DFT results

r2SCAN+rVV10 gives 1T-TiSe2 [P-3m1] (at 4 GPa, started as P-3c1) (remark: doubtful) a density of states within about 0.4 eV of the Fermi level of 0.278 states/eV per atom.

PBEsol gives FeNi9Zn2 [P4/mmm] (-3% biaxial strain in the (001) plane, other dimensions held) a density of states within about 0.4 eV of the Fermi level of 1.016 states/eV per atom, a spin polarisation near the Fermi level of -27.76 %, a largest spin moment on one atom of 2.509 μB, an energy relative to the unstrained cell of 29.71 meV/atom and a mean in-plane stress, positive in tension of -15.80 GPa.

rev-vdW-DF2 predicts that orthorhombic MoNbSe8Ta2 [Pmm2] has a density of states within about 0.4 eV of the Fermi level of 0.628 states/eV per atom.

WC gives tetragonal Cr2LuO8Y [I-4m2] (ferromagnetically ordered) a density of states within about 0.4 eV of the Fermi level of 0.398 states/eV per atom, a spin polarisation near the Fermi level of 95.03 % and a largest spin moment on one atom of 0.899 μB.

vdW-DF3-opt2 gives orthorhombic Cr4HfTi [Pmma] a density of states within about 0.4 eV of the Fermi level of 0.730 states/eV per atom.

v2-sregTM predicts that orthorhombic Ge3Ni2Si [Aem2] (at 6 gigapascals) has a density of states within about 0.4 eV of the Fermi level of 0.345 states/eV per atom.

rev-vdW-DF2 gives Sn3Sb2Se6 [P-31m] a density of states within about 0.4 eV of the Fermi level of 0.161 states/eV per atom.

HSEsol predicts that triclinic Al5Co2Ir2Ni [P1] (Cm ordering) has a density of states within about 0.4 eV of the Fermi level of 0.223 states/eV per atom, a spin polarisation near the Fermi level of 21.52 % and a largest spin moment on one atom of 1.385 μB.

vdW-DF gives Zr4CoGa [P4/mcc] a density of states within about 0.4 eV of the Fermi level of 1.276 states/eV per atom.

HSE06 gives NbVTi4Si2C8 [Pm] a density of states within about 0.4 eV of the Fermi level of 0.214 states/eV per atom.

r2SCAN gives monoclinic GeS4Sc6Sn [C2/m] (uniaxial strain ε = -2% along [010]) a density of states within about 0.4 eV of the Fermi level of 0.503 states/eV per atom, an energy relative to the unstrained cell of 2.606 meV/atom and a uniaxial stress, positive in tension of -2.019 GPa.

LDA gives hexagonal Ba5Ga5Sn [P-6m2] ((0001) biaxial strain, ε = -2.4%) a density of states within about 0.4 eV of the Fermi level of 0.455 states/eV per atom.

rev-vdW-DF2 predicts that trigonal STe7V2W2 [P3m1] ((0001) biaxial strain, ε = -1%) has a density of states within about 0.4 eV of the Fermi level of 0.466 states/eV per atom, a spin polarisation near the Fermi level of -4.91 %, a largest spin moment on one atom of 0.798 μB, an energy relative to the unstrained cell of 2.381 meV/atom and a mean in-plane stress, positive in tension of -1.467 GPa.

vdW-DF-cx predicts that SnGe12C3 [Pm] has a density of states within about 0.4 eV of the Fermi level of 0.148 states/eV per atom.

mBEEF gives WTa3Se8 [P-6m2] a density of states within about 0.4 eV of the Fermi level of 0.506 states/eV per atom.

WC gives TaNbN2 [P-3m1] a density of states within about 0.4 eV of the Fermi level of 0.280 states/eV per atom.

PBEsol gives monoclinic CoFe5GeMn [P2/m] (ordered P2/m structure with 29% unlike-atom pairs) a density of states within about 0.4 eV of the Fermi level of 1.022 states/eV per atom, a spin polarisation near the Fermi level of 2.94 %, a largest spin moment on one atom of 2.401 μB and an energy relative to the Pm order of 3.167 meV/atom.

HSE06 gives Cr4SbP7 [P1] a density of states within about 0.4 eV of the Fermi level of 0.199 states/eV per atom.

r2SCAN+D3(BJ) gives C4H9As7 [P21/m] a density of states within about 0.4 eV of the Fermi level of 0.088 states/eV per atom.

rVV10 predicts that monoclinic PtSe3SnTe3Zr [Cm] has a density of states within about 0.4 eV of the Fermi level of 0.300 states/eV per atom.

LDA gives monoclinic Sn3Te8Zr [Cm] a density of states within about 0.4 eV of the Fermi level of 0.540 states/eV per atom.

BLYP gives tetragonal AgCMnSc2 [P4/mmm] ([001], [110] shear strain component = +2.25%) a density of states within about 0.4 eV of the Fermi level of 0.740 states/eV per atom, a largest spin moment on one atom of 2.316 μB, an energy relative to the unstrained cell of 1.282 meV/atom and a shear stress of 1.083 GPa.

AM05 predicts that orthorhombic Al5GaIr6 [Cmmm] (using the Co6GaAl5 cell parameters) has a density of states within about 0.4 eV of the Fermi level of 0.234 states/eV per atom.

vdW-DF predicts that monoclinic Bi4S4Si [Cc] has a density of states within about 0.4 eV of the Fermi level of 0.351 states/eV per atom.